[GGA-PBEsol] HfNbCN (space group R3m, #160): N(E) within ~0.2 eV of E_F = 0.325 states/eV per atom, average electron speed at the Fermi level = 6.835 10⁵ m/s
[GGA-PBEsol] trichromium silicide (space group Fm3̄m, #225), +1% biaxial strain in the (110) plane: N(E) within ~0.2 eV of E_F = 0.846 states/eV per atom, average electron speed at the Fermi level = 2.829 10⁵ m/s, electron spin polarization in an energy window around E_F = -3.55 %, maximum local spin moment = 0.740 μB, E(ε) − E(0) = 2.261 meV per atom, mean in-plane normal stress in the tension-positive convention = 3.855 GPa
[GGA-PBEsol] KCuTeN₂ (space group P4̄m2, #115) (remark: doubtful): N(E) within ~0.2 eV of E_F = 0.423 states/eV per atom
[DFT-LDA] ZrV2SSe5 (space group P3m1), -3.6% biaxial strain in the (0001) plane: N(E) within ~0.2 eV of E_F = 0.665 states/eV per atom, electron spin polarization in an energy window around E_F = -0.30 %, maximum local spin moment = 0.071 μB
[GGA-PBEsol] Li₃Ag₃Sn₂ (space group Pmm2, #25): N(E) within ~0.2 eV of E_F = 0.252 states/eV per atom, G_Hill = 29.56 GPa, modulus of elasticity (Hill average) = 76.52 GPa
[GGA-PBE] TaZrC (space group P3m1), on the lattice of TaVC: N(E) within ~0.2 eV of E_F = 0.636 states/eV per atom, average electron speed at the Fermi level = 3.862 10⁵ m/s
[GGA-PBEsol] TiCrC₂ (space group R3̄m, #166): N(E) within ~0.2 eV of E_F = 0.479 states/eV per atom, average electron speed at the Fermi level = 2.873 10⁵ m/s
[GGA-PBEsol] MnCo7 (space group P4/mmm), +2% biaxial strain in the (001) plane: N(E) within ~0.2 eV of E_F = 1.265 states/eV per atom, electron spin polarization in an energy window around E_F = -60.60 %, maximum local spin moment = 2.848 μB, E(ε) − E(0) = 3.996 meV per atom, mean in-plane normal stress in the tension-positive convention = 3.253 GPa
[GFN1-xTB (tight binding)] GeSi7 (space group R3), -1.5% biaxial strain in the (0001) plane: N(E) within ~0.2 eV of E_F = 0.138 states/eV per atom, E(ε) − E(0) = 4.226 meV per atom, mean in-plane normal stress in the tension-positive convention = -2.144 GPa
[GGA-PBE] LaZn (space group Pm3̄m, #221), on the lattice of YZn: N(E) within ~0.2 eV of E_F = 0.936 states/eV per atom, average electron speed at the Fermi level = 4.791 10⁵ m/s, G_Hill = 29.73 GPa, modulus of elasticity (Hill average) = 79.54 GPa, elastic tensor component C11 = 98.52 GPa, elastic tensor component C12 = 73.31 GPa
[DFT-LDA] ordered AlSb₀.₅P₀.₅ (space group P6̄m2, #187) (remark: doubtful): N(E) within ~0.2 eV of E_F = 0.387 states/eV per atom
[GGA-PBE] bcc gold (remark: doubtful): N(E) within ~0.2 eV of E_F = 0.294 states/eV per atom
[rSCAN] mercury(I) iodide (space group Fm3̄m, #225): N(E) within ~0.2 eV of E_F = 0.574 states/eV per atom, average electron speed at the Fermi level = 6.917 10⁵ m/s
[GGA-PBEsol] Mn2PAs (space group Pmn21), +1.5% biaxial strain in the (001) plane (remark: doubtful: the average over energy may be far from the value at the Fermi level itself, and can even change the other way): N(E) within ~0.2 eV of E_F = 0.553 states/eV per atom
[GGA-PBEsol] La2Pt3Pd3 (space group P-4m2), +2% biaxial strain in the (100) plane, other dimensions held (remark: doubtful): N(E) within ~0.2 eV of E_F = 0.550 states/eV per atom
[GGA-PBEsol] NbWO4 (space group Cmmm), -0.75% uniaxial strain along [100]: N(E) within ~0.2 eV of E_F = 0.471 states/eV per atom, E(ε) − E(0) = 1.253 meV per atom, tension-positive uniaxial stress = -4.591 GPa
[DFT-LDA] MnFePdPt (space group Pmm2, #25), on the lattice of MnFePdNi: N(E) within ~0.2 eV of E_F = 1.301 states/eV per atom, average electron speed at the Fermi level = 2.317 10⁵ m/s, electron spin polarization in an energy window around E_F = 32.22 %, maximum local spin moment = 2.291 μB
[GGA-PBEsol] BaZrGa₆ (space group P4/mmm, #123): N(E) within ~0.2 eV of E_F = 0.476 states/eV per atom
[r2SCAN+SOC] Au₂PbSb₂ (space group Cmcm, #63): N(E) within ~0.2 eV of E_F = 0.460 states/eV per atom
[GGA-PBEsol] SnCd₃S₄ (space group Cmmm, #65): N(E) within ~0.2 eV of E_F = 0.144 states/eV per atom
[LAK] Ni3Fe (space group R-3m), +2% biaxial strain in the (0001) plane: N(E) within ~0.2 eV of E_F = 0.876 states/eV per atom, average electron speed at the Fermi level = 3.744 10⁵ m/s, electron spin polarization in an energy window around E_F = -71.01 %, maximum local spin moment = 2.928 μB [measured: unstrained Ni3Fe (Cu3Au type (L1_2), Pm-3m): ordered moment = 2.97 μB (for Fe, 298 K, neutron diffraction and magnetization)]
[PW91] TaTi₃Si₄ (space group Pmmm, #47), +2% uniaxial strain along [001]: N(E) within ~0.2 eV of E_F = 0.545 states/eV per atom
[GGA-PBEsol] ordered Nb₀.₅Ta₀.₅ (space group Cmmm, #65): N(E) within ~0.2 eV of E_F = 1.390 states/eV per atom, average electron speed at the Fermi level = 5.420 10⁵ m/s
[rVV10] PdPtGeSi (space group Pm), +1.5% biaxial strain in the (001) plane: N(E) within ~0.2 eV of E_F = 0.246 states/eV per atom
[revTPSS] NbNiAl₂ (space group I4̄m2, #119), +2% uniaxial strain along [100], other dimensions held: N(E) within ~0.2 eV of E_F = 0.857 states/eV per atom, average electron speed at the Fermi level = 2.886 10⁵ m/s, E(ε) − E(0) = 3.289 meV per atom, tension-positive uniaxial stress = 3.731 GPa
[rev-vdW-DF2] Mn₅FeSn₂ (space group Amm2, #38), +2.4% biaxial strain in the (010) plane: N(E) within ~0.2 eV of E_F = 0.949 states/eV per atom, electron spin polarization in an energy window around E_F = 9.30 %, maximum local spin moment = 1.841 μB
[r²SCAN] HoAgS2 (space group I41/amd) (remark: doubtful): N(E) within ~0.2 eV of E_F = 0.294 states/eV per atom, electron spin polarization in an energy window around E_F = -71.96 %
[optB88-vdW] monoclinic NbTe2 (space group C2/m), +1.6% biaxial strain in the (001) plane, other dimensions held: N(E) within ~0.2 eV of E_F = 0.488 states/eV per atom, E(ε) − E(0) = 4.167 meV per atom, mean in-plane normal stress in the tension-positive convention = 1.359 GPa
[GGA-PBEsol] ordered Zr₀.₂₅Hf₀.₇₅Si₀.₅Ge₀.₅ (space group Pm, #6): N(E) within ~0.2 eV of E_F = 0.262 states/eV per atom
[PW91] WSi2 (space group P6/mmm): N(E) within ~0.2 eV of E_F = 0.425 states/eV per atom, average electron speed at the Fermi level = 8.351 10⁵ m/s
[GGA-PBEsol] NiCu₂Al₃ (space group Fmm2, #42), on the lattice of IrCu2Al3: N(E) within ~0.2 eV of E_F = 0.431 states/eV per atom
[DFT-LDA] cubic niobium(IV) carbide, on the lattice of NbN: N(E) within ~0.2 eV of E_F = 0.344 states/eV per atom, average electron speed at the Fermi level = 8.476 10⁵ m/s